First-principles data

formula; case; method; remark; electronic reaction energy [eV]; reaction free energy with each gas at 1 bar (200 °C) [eV]; reaction free energy with each gas at 1 bar (300 °C) [eV]; reaction free energy with each gas at 1 bar (400 °C) [eV]
the reaction Rh(MeCp)(chd)(g) + 63/2 H2O2(g) → Rh(s) + 12 CO2(g) + 39 H2O(g); chd: 1,3-cyclohexadiene; rev-vdW-DF2; this method missed its lab check, putting depositions too far uphill; -97.65; -110.26; -112.76; -115.18